DFT results

compound, space group, system, theory, remark, conduction band minimum below the vacuum level [eV]
Mn2GeI6, -, sheet, r2SCAN+rVV10, -, 3.49
Zn5S4Te, I-4, "(100) face, 17.4 Å slab", DFT (r2SCAN), -, 3.89
MgBa2F6, P-3m1, "(10-10) face, 9.9 Å slab", optB88-vdW, -, 1.00
BiPb2ScO6, P21/c, "(010) face, 11.7 Å slab", HISS+SOC, -, 3.97
Ba2In2O5, C2/m, "(001) surface, 5.9 Å film", HISS, -, 3.15
BaTeSe2, C2/c, "(001) face, 3.6 Å slab", rVV10, -, 3.52
ZnCdMg2Se4, Cm, "(010) face, 10.4 Å slab", hybrid DFT (HSE06), -, 3.52
Zn3BeSe4, R3m, "(11-20) face, 5.8 Å slab", hybrid DFT (HSE06), -, 3.41
yttrium(III) sulfide (Y2S3), Pnma, "(010) face, 7.7 Å slab", DFT (r2SCAN), -, 3.70
Al3Ga2As3Sb2, I-4m2, "(100) face, 8.3 Å slab", GAM, -, 3.76
TiHfS4, P21, "(100) face, 5.8 Å slab", DFT (r2SCAN), -, 5.39
InGa3P2As2, Cm, "(010) surface, 10.0 Å film", DFT (PBEsol), -, 4.28
LaFI2, P63/mmc, "sheet, 1 monolayer", rVV10, -, 3.90
La2NSeF, C2/m, "(110) face, 7.6 Å slab", HISS, "doubtful: the cells may differ in a second way, such as a distortion that only some of them made, so their differences needn't come from the stated change", 1.42
Sn4HfS9Se, -, "neutral S vacancy (site 9 of 9) in a sheet, 30-atom supercell", DFT (r2SCAN), -, 5.23
Mo2S3Se, Pmc21, "sheet, 1 monolayer", r2SCAN+D3(BJ), doubtful, 4.47
MgCaGe, P4/nmm, "(100) face, 13.1 Å slab", DFT (PBEsol), -, 3.19
C3NH5Br, P-1, "sheet, 2-layer", HSE06+D3, -, 2.59
CuPS, Pnma, "(010) face, 3.5 Å slab", DFT (LDA), -, 4.20
ZrICl, C2/m, "sheet, 2 layers", r2SCAN+D3(BJ), -, 3.52
Ag2SrGeS4, I222, "(001) face, 11.4 Å slab", mBEEF, -, 3.82
Al3AsSb2, I-4m2, "(100) face, 4.3 Å slab", HISS, -, 3.54
Na3Fr2Br5, C2/m, "(010) face, 4.7 Å slab", DFT (r2SCAN), -, 1.12
Ga3NAsSb, Cm, "(010) face, 5.7 Å slab", MGGAC, -, 4.49